{"formula": "Si(100) 2×1 with both atoms of every dimer bearing one H", "case": "etch step (*Ge)2(*SiH)SiF + HF(g) + H2O(g) → (*Ge)2SiF2 + *SiH2 + H2O(g) (HF breaking the Si-Si dimer bond, with H2O as the proton's relay; Ge in place of two of the site's Si neighbours), surface unit cell of 1.18 nm²", "xc": "transition-state theory on r2SCAN+rVV10", "remark": "this method missed its lab check on barriers", "log10 k (k in s⁻¹) at 25 °C, starting from the adsorbed state": -5.0, "log10 k (k in s⁻¹) at 250 °C, starting from the adsorbed state": 1.9, "log10 k (k in s⁻¹) at 600 °C, starting from the adsorbed state": 5.5}
{"formula": "BN", "sg": "F-43m", "case": "Sb on B's site, charge +2, no free-carrier scattering, 1e20 defects/cm³", "xc": "HSE06 (partly with r2SCAN force constants) + T-matrix and Boltzmann transport", "remark": "the same calculation in r2SCAN missed its lab check on dopants that give free carriers; the defect's scattering is probably a little low; from a small supercell, whose images affect the defect strongly", "lattice contribution to thermal conductivity at room temperature including boundary scattering with Lb = 20 nm [W/mK]": 57.4, "lattice contribution to thermal conductivity at room temperature including boundary scattering with Lb = 100 nm [W/mK]": 139, "lattice contribution to thermal conductivity at room temperature including boundary scattering with Lb = 1000 nm [W/mK]": 227}
{"formula": "single gas-phase pair of neutral Sn and Pt atoms", "case": "lowest-energy state found, with respect to the isolated atoms", "xc": "scalar-relativistic PBE0", "remark": "not checked against measurements", "interaction energy ΔE_int at 0.9 Å [eV]": 492.3, "interaction energy ΔE_int at 1 Å [eV]": 311.8}
{"formula": "amorphous In-Ga-Zn oxide (In:Ga:Zn = 2:1:1)", "case": "Ga atom (bonded to 4 O at 1.79 to 1.89 Å), defect-free, quenched sample 5", "xc": "r2SCAN meta-GGA", "remark": "such values missed their lab check; a learned potential made the glass; the sign means little, as η is near 1", "⁷¹Ga C_Q [MHz]": 13.6, "asymmetry ηQ of the quadrupole coupling tensor": 0.97}
{"formula": "dissociative electron ionisation of an isolated HfF(NH3) molecule giving neutral Hf(NH3), F⁺ and 2 outgoing electrons", "xc": "B2GP-PLYP-D3(BJ)//ωB97X-D3(BJ)", "remark": "not checked against measurements", "thermochemical threshold Eth(0 K) [eV]": 24.60}
{"formula": "surface decomposition of CF3C(O)CC(CF)O* to CC(O)CC(CF3)O* + F* on the Al termination of θ-CuAl2(001)", "xc": "harmonic transition-state theory on rev-vdW-DF2", "remark": "this method missed its lab check on barriers; the surface itself rearranges", "log10 of the forward rate coefficient in s⁻¹ at 200 °C": 10.2, "log10 of the forward rate coefficient in s⁻¹ at 300 °C": 10.7, "log10 of the forward rate coefficient in s⁻¹ at 400 °C": 11.1, "log₁₀(k_−1/s⁻¹), reverse step, per site with θ = 1 for each reacting adsorbate, T = 300 °C": -6.3}
{"formula": "step in which adsorbed CH3N(CH2)CHC(CH2)O and adsorbed O react to give adsorbed CH2N(CH2)CHC(CH2)O and adsorbed OH on Cu(111)", "xc": "harmonic transition-state theory on RPBE//rev-vdW-DF2", "log₁₀(k1/s⁻¹), forward step, per site with θ = 1 for each adsorbed reactant, T = 200 °C": 7.2, "log₁₀(k1/s⁻¹), forward step, per site with θ = 1 for each adsorbed reactant, T = 300 °C": 8.1, "log₁₀(k1/s⁻¹), forward step, per site with θ = 1 for each adsorbed reactant, T = 400 °C": 8.8, "log₁₀(k_−1/s⁻¹), reverse step, per site with θ = 1 for each reacting adsorbate, T = 300 °C": 10.4}
{"formula": "gas-phase reaction In(tfac)3 → In(tfac)2 + tfac", "case": "tfac: trifluoroacetylacetonato", "xc": "a collision-limit estimate on ωB97M-V//PBE0-D3(BJ)", "remark": "not checked against measurements", "upper bound on log10(k∞/s⁻¹) at 200 °C": -20.6, "upper bound on log10(k∞/s⁻¹) at 300 °C": -13.3, "upper bound on log10(k∞/s⁻¹) at 400 °C": -8.1}
{"formula": "180° domain wall on (110) in ferroelectric orthorhombic Pca2_1 Hf0.5Zr0.5O2 with Al substituted for Hf at the wall", "case": "with the tetragonal pattern reversed and the polar layers in register, cations ordered in planes that alternate along c, charge -1, defect at (0.5, 0.5, 0) of the non-polar parent's cell, one defect per 74 Å² of wall, wall moving with oxygen crossing the cation plane", "xc": "r2SCAN on r2SCAN+rVV10 geometries", "remark": "not checked against measurements; depends on the cell's width; uncorrected for its images' field, which can attract the wall", "domain-wall step barrier through the defect, easier direction [eV]": 0.280, "activation energy for the domain wall to step through the defect (harder direction) [eV]": 0.539, "highest overall energy barrier for domain-wall motion past the defect in the easier direction [eV]": 0.517, "ΔE_barrier for the DW to pass the defect, overall, harder direction [eV]": 0.644}
{"formula": "otherwise hydrogen-terminated Si(001) 2x1 surface", "case": "reaction F* + H* → HF(g) (recombinative desorption) at the two atoms of one dimer (Ge-F and Ge-H), surface cell area 2.36 nm²", "xc": "r2SCAN+rVV10", "remark": "not checked against measurements", "energy change of reaction, final state = separated products [eV]": 1.89, "ΔEr to the adsorbed product state, prior to desorption [eV]": 1.56, "desorption energy of the gaseous product [eV]": 0.33}
{"formula": "amorphous InGaZnO4 quenched at 3 K/ps", "case": "In atom (bonded to 5 O and 1 H; to 6 O without the defect; 2.02 Å from the defect) at an O vacancy holding one H (charge +1; as H on metal; the missing O was bonded to 2 In and 1 Ga; nearest metals Ga at 1.9 Å, In at 2.0 Å, In at 2.4 Å, Ga at 3.3 Å and Zn at 3.4 Å)", "xc": "LAK on r2SCAN geometries", "remark": "such values missed their lab check, which had only other elements; a learned potential made the glass", "nuclear quadrupole interaction constant C_Q(¹¹⁵In) [MHz]": -153}
{"formula": "Si-O bond breaking by acid hydrolysis (H3O⁺, aqueous) in the Si(OH)3-OSi(OH)F2 cluster model of SiO2", "case": "associative attack at 1 molar etchant, with 3 more water molecules included explicitly", "xc": "PBE0-D3(BJ)/SMD//B3LYP-D4", "remark": "this method missed its lab check; the change with temperature is unreliable; probably too high, as the hydronium must stay beside the bond", "common logarithm of the transition-state theory (TST) rate per bond per second in 1 molar etchant at 80 °C": -1.7, "common logarithm of the transition-state theory (TST) rate per bond per second in 1 molar etchant at 160 °C": -0.8}
{"formula": "gas-phase ion-pair formation e⁻ + InMe2 → InMe⁺ + CH3⁻ + e⁻", "xc": "CCSD(T)//ωB97X-D3(BJ)", "remark": "not checked against measurements", "thermochemical threshold Eth(0 K) [eV]": 8.39}
{"formula": "NH2/NH-terminated β-Si3N4(0001) (6.0 NH2/nm², 6.0 NH/nm²)", "case": "etch step (*N)2GeF2 + HCl(g) → (*N)GeClF2 + *NH (HCl breaking the Ge-N back bond; once the site has reacted with 1 HF; Ge in place of the reacting Si atom; the site also has a dative bond to *NH2), 1.50 nm² supercell", "xc": "r2SCAN+rVV10", "remark": "not checked against measurements; a lower adsorbed state, with the proton already passed, may exist; a proton is already shared or passed in the adsorbed state", "pre-reaction adsorption energy (negative = favorable) [eV]": -0.62}
{"formula": "Mg substituting for one Pd atom at a depth of 3.9 Å in Pd(100)", "xc": "RPBE on rescaled rev-vdW-DF2 geometries", "remark": "the same calculation in rev-vdW-DF2 missed its lab check on pure metals", "E_sub (Mg replacing Pd, solid Mg and Pd as references) [eV]": -2.12}
{"formula": "isolated slab with 6 metal-atom layers built from bulk ferroelectric Pca21 HfO2 in the (100) orientation", "case": "c as the polar axis, biaxial strain of +1.5%, no adsorbates", "xc": "HSE06 on r2SCAN+rVV10 geometries", "remark": "not checked against measurements", "bulk energy change from the unstrained monoclinic (P21/c) phase to the parent crystal at the slab's strain [meV per cation]": 91.4}